[DD-PBE0] one F atom replacing one O atom in a-InGaZnO₄ (remark: a learned potential made the glass; not checked against measurements): standard deviation σ of the site-resolved reaction energies for filling oxygen vacancies of charge +2 from ½F₂ to give defects of charge +1 with the Fermi level at the bottom of the conduction band = 0.41 eV
[DD-PBE0] one Cl atom replacing one O atom in a-In₂O₃ (remark: a learned potential made the glass; not checked against measurements; the sites that gave a value needn't be typical): standard deviation σ of the site-resolved reaction energies for filling oxygen vacancies of charge +2 from ½Cl₂ to give defects of charge +1 with the Fermi level at the bottom of the conduction band = 0.20 eV